{"formula": "(11-20)-oriented ordered Cd0.5Mg0.5Te surface", "sg": "P3m1, trigonal", "case": "slab thickness = 9.1 Å", "xc": "HSE06@PBE", "computed minimum direct energy gap [eV]": 2.817}
{"formula": "Mg2Ag", "sg": "I4/mmm, tetragonal", "xc": "r²SCAN+D3(BJ)", "DOS within ~0.2 eV of EF [states/eV per atom]": 0.248, "Fermi velocity averaged over the Fermi surface [10⁵ m/s]": 12.39}
{"formula": "(10-10)-oriented 4H-SiC surface", "case": "10.7 Å thick hydrogen-passivated film", "xc": "DFT-PBEsol", "E_surf with the bulk solid and H2 molecules as reference states [J/m²]": -0.004}
{"formula": "ordered W0.75Mo0.25Si2", "sg": "Cmmm, orthorhombic", "xc": "DFT-r2SCAN", "DOS within ~0.4 eV of EF [states/eV per atom]": 0.090}